Computed values

Formula & Space group & Functional & Remark & Result \\
\hline
tetragonal Pd$_2$Au$_3$ & P4/mmm & r²SCAN & elastically unstable & density 16.1 g/cm³ \\
rhombohedral Ca$_3$Sc$_2$(SeO$_3$)$_6$ & R$\bar{3}$c & r²SCAN & - & formation energy -2.00 eV per atom \\
monoclinic BaSbO$_3$ & C2/m & r²SCAN & - & electron density of states mass 0.49 m_e; effective density of conduction states at 300 K 8.7e+18 per cm³; distance to the next conduction band 2.91 eV; hole mass 0.65 m_e; hole density of states mass 4.7 m_e; effective density of valence states at 300 K 2.5e+20 per cm³ \\
tetragonal ScRh$_4$Sn$_6$ & I$\bar{4}$2m & r²SCAN & - & colour CIELAB (L*) 76; colour CIELAB (a*) -3; colour CIELAB (b*) 0.00; colour CIELAB (C*) 3 \\
tetragonal SbCl$_3$F$_2$ & I$\bar{4}$ & r2SCAN+rVV10 & - & calculated least direct gap with spin-orbit coupling 2.49 eV \\
C12H14BrCuN2 & P-1 & r2SCAN+rVV10 & - & elastic constant (C44) 8.8 GPa; elastic constant (C55) 7.9 GPa; elastic constant (C66) 4.4 GPa; elastic constant (C14) -4.2 GPa; elastic constant (C15) -1.3 GPa; elastic constant (C16) 1.9 GPa \\
monoclinic RbAgCuCl$_5$ & C2/c & r2SCAN+U+rVV10 & - & electrons per atom (filled shells, Rb 4p) 6.0; band centre from the valence band top (filled shells, Rb 4p) -8.71 eV; electrons per atom (filled shells, Ag 4d) 9.5; band centre from the valence band top (filled shells, Ag 4d) -3.19 eV; electrons per atom (filled shells, Cu 3d) 9.3; band centre from the valence band top (filled shells, Cu 3d) -3.43 eV \\
cubic YOF & F$\bar{4}$3m & r²SCAN & - & electron density of states mass 4.4 m_e; effective density of conduction states at 300 K 2.3e+20 per cm³; distance to the next conduction band 1.78 eV; hole mass 4.0 m_e; hole density of states mass 23 m_e; effective density of valence states at 300 K 2.8e+21 per cm³ \\
orthorhombic Ba$_2$ScInS$_5$ & Cmc2$_1$ & r2SCAN+rVV10 & - & nearest neighbours (In–S) 2.40 Å; nearest neighbours (Sc–S) 2.46 Å; nearest neighbours (Ba–S) 3.11 Å \\
SrPd2O4 & I41/a & r²SCAN & - & states at the Fermi level per eV per atom of its element (Sr 4d) 0.039; states at the Fermi level per eV per atom of its element (Pd 4d) 0.55; states at the Fermi level per eV per atom of its element (O 2p) 0.28 \\
rhombohedral Mg$_2$SbN & R$\bar{3}$m & r²SCAN & - & reflectance (450 nm) 45 %; reflectance (550 nm) 53 %; reflectance (633 nm) 47 %; reflectance (650 nm) 44 % \\
monoclinic NaCr$_2$MoF$_8$ & C2/m & r2SCAN+U & - & calculated band gap 2.12 eV \\